Computed values

1. MgZr2As2 [P4/mbm], Ti substituting for Zr, 1 in 12: HSE06 hybrid DFT electronic density of states near the Fermi level (within about 0.4 eV) 0.304 states/eV per atom
2. Pt6Zn3MgSi2 [R3m]: PET-OMAD-S (machine-learned potential) (remark: doubtful: the cell and its end members may not have kept one structure) Mg2Pt3Si–Zn2Pt3Si mixing energy (R-3m endmembers as reference) -7.279 meV atom⁻¹
3. TiHfSi4 [Pmma]: HSE06 hybrid DFT (remark: doubtful: it includes the strain energy of another functional's geometry) heat of formation -0.58 eV atom⁻¹
4. Sn3PtPd2Sc3 [P-6]: r2SCAN meta-GGA ρ_calc 8.502 g cm⁻³, average nearest-neighbor distance 2.786 Å, a-axis length 7.467 Å, unit-cell edge length c 3.636 Å, average distance between Pt and its 9 nearest neighbours 2.857 Å, average distance between Pd and its 9 nearest neighbours 2.839 Å
5. Al2GaP2Sb [I-4m2]: PET-OMat-S (machine-learned potential) C44 45.64 GPa, Poisson's ratio νH in the Hill approximation 0.263, empirically estimated Vickers hardness 5.597 GPa, polycrystalline longitudinal elastic wave velocity vl 5.666 km/s, transverse wave speed cT in a polycrystalline solid 3.216 km/s, Debye characteristic temperature from elastic data 370.4 K
6. GeSi2 [P2_1/m]: LC-ωPBE calculated maximum gap around the Fermi energy 5.400 eV, calculated HOMO-LUMO energy gap ΔEHL 5.400 eV
7. Sc5P4O [I4]: r2SCAN meta-GGA a-axis length 8.154 Å, unit-cell edge length c 5.283 Å
8. VAl2Fe [Fmmm]: DFT (PBEsol) total magnetic moment per atom 0.82 μB/atom
9. Sr2NiH5 [I4mm], (100) surface, 10.3 Å film: DFT-LDA electronic density of states near the Fermi level (within about 0.2 eV) 0.360 states/eV per atom
10. FeZrH [Pmma]: r2SCAN meta-GGA (remark: doubtful: the cells may be in different spin or electronic states, so their differences needn't come from the stated change) atomic volume 11.7 A^3/atom
11. CuInGa4Se8 [P-42m], neutral Ga interstitial, 28-atom cell, from the pure elements: r2SCAN+D4 defect formation enthalpy ΔHf 2.39 eV
12. hexagonal gallium(III) sulfide, Sb_Ga defect (site 1 of 2), 1-in-12 replacement: DFT-LDA (remark: doubtful: it includes the strain energy of another functional's geometry) ΔE_sub 2.11 eV
13. P2Se [P2_1/m], Sb_Se defect, 1-in-8 replacement: PET-OMat-S+D3(BJ) (machine-learned potential) ΔE_sub 0.70 eV
14. Ca3CuIn3Si2 [P-62m]: PET-OMat-S (machine-learned potential) atomic volume 22.8 A^3/atom
15. Ni4Hf3Si2 [P31m], neutral V_Hf defect, 27-atom supercell: r2SCAN meta-GGA electronic density of states near the Fermi level (within about 0.4 eV) 0.694 states/eV per atom
16. Sr4BiTe2Br [I4/mmm], (100) surface, 9.9 Å film: r2SCAN meta-GGA CBM depth below vacuum 2.21 eV